DFT results

Task: estimate the DFT-PBEsol result for GeSn [#51] (at the lattice parameters of SiSn).
Answer: density of states within about 0.2 eV of the Fermi energy 0.073 states/eV per atom

Q: What does GW (G0W0@HSE06) give for Cd<sub>6</sub>S<sub>4</sub>SeTe [#156]?
A: The theoretical VBM–CBM gap is 0.92 eV.

Task: estimate the DFT-PBEsol result for Pd<sub>4</sub>PtAg<sub>4</sub> [#139] (-2% uniaxial deformation along [001]).
Answer: lowest q = 0 optical phonon frequency ν<sub>opt</sub> (minus sign if imaginary) 103.7 cm⁻¹

Q: What does sX-LDA give for RbBaAs [#194]?
A: The theoretical smallest valence-to-conduction band gap at the same k-point is 0.847 eV.

Task: estimate the DFT-HSE06 result for MgCdO2 [Pmmn].
Answer: theoretical smallest valence-to-conduction band gap at the same k-point 3.100 eV

Task: estimate the WC result for ScInY<sub>2</sub>N<sub>4</sub> [#12].
Answer: theoretical smallest valence-to-conduction band gap at the same k-point 1.370 eV

Q: What does DFT-r2SCAN give for Sn<sub>3</sub>Pb<sub>3</sub>S<sub>2</sub>Se<sub>4</sub> [#5] (-0.5% (010) biaxial strain)?
A: The E<sub>strain</sub> is 0.417 meV per atom and the mean biaxial stress (tension positive) is -0.484 GPa.

Q: What does DFT (LDA) give for Ga<sub>2</sub>AlPAs<sub>2</sub> [#119]?
A: The theoretical smallest valence-to-conduction band gap at the same k-point is 1.293 eV.